Formula	Space group	System	Method	Remark	Surface energy σ [J/m2]
SrMgAu2Ga2	P-3m1, no. 164	(10-10) slab, 15.4 Å slab	DFT (PBEsol)	-	1.20
A-gadolinium oxide	-	(0001) slab, 17.5 Å slab	MACE-MPA-0 (machine-learned potential)	-	0.79
MoPt2Cu	P4/mmm, no. 123	(110) slab, 5.8 Å slab	HISS	doubtful: it includes the strain energy of another functional's geometry	2.55
RhPt8Pd2	C2/m, no. 12	(100) slab, 20.3 Å slab	r2SCAN+SOC	doubtful: it includes the strain energy of another functional's geometry	1.94